Calculated properties

formula	space group	case	method	result
AlScLa2O6(11-20) surface	R-3, No. 148	t_film = 11.1 Å	PBEsol	surface energy 1.2 J/m²
W2Nb2SSe7	P3m1, No. 156	-	LDA	density of states within about 0.4 eV of the Fermi level 0.393 states/eV per atom
NiCo3B2	Cmmm, No. 65	platinum incorporated on the cobalt sublattice (site 3 of 3), 16.7% Pt doping	PBEsol	density of states within about 0.4 eV of the Fermi level 0.975 states/eV per atom; spin polarisation near the Fermi level -37.85 %; net spin moment of the cell 4.266 μB; largest spin moment on one atom 0.946 μB
MoW4(110) surface	C2/m, No. 12	t_film = 4.2 Å	r2SCAN	density of states within about 0.2 eV of the Fermi level 0.926 states/eV per atom